{"formula": "Sn3Ge5C2", "sg": "Imm2", "xc": "MACE-MPA-0 (machine-learned potential)", "lowest optical-branch frequency at the BZ center (negative for an imaginary mode) [1/cm]": 32.82}
{"formula": "Cd2HgZnTe4", "sg": "P3m1", "xc": "SevenNet-0 (machine-learned potential)", "lowest optical-branch frequency at the BZ center (negative for an imaginary mode) [1/cm]": 20.53}
{"formula": "monoclinic In4P2NSb", "sg": "Cm, no. 8", "xc": "PET-MAD-S 1.6 (machine-learned potential)", "lowest optical-branch frequency at the BZ center (negative for an imaginary mode) [1/cm]": 48.11}
{"formula": "monoclinic HfSSe", "sg": "P2/m, no. 10", "case": "-1.5% (100) biaxial strain", "xc": "PBE+D3(BJ)", "lowest optical-branch frequency at the BZ center (negative for an imaginary mode) [1/cm]": 60.71}
{"formula": "cubic Pb2ZrSnO6", "sg": "Fm-3m, no. 225", "xc": "SevenNet-0 (machine-learned potential)", "lowest optical-branch frequency at the BZ center (negative for an imaginary mode) [1/cm]": -161.7}
{"formula": "tetragonal InAl2Sb3", "sg": "I-4m2, no. 119", "xc": "DFT (PBEsol)", "lowest optical-branch frequency at the BZ center (negative for an imaginary mode) [1/cm]": 44.09}
{"formula": "ZnSnPbCl6", "sg": "P312", "xc": "PET-OMat-S (machine-learned potential)", "lowest optical-branch frequency at the BZ center (negative for an imaginary mode) [1/cm]": -56.08}
{"formula": "3R-InSe", "case": "ε_[11-20] = +0.75%, uniaxial", "xc": "PBE+D3(BJ)", "lowest optical-branch frequency at the BZ center (negative for an imaginary mode) [1/cm]": 38.21}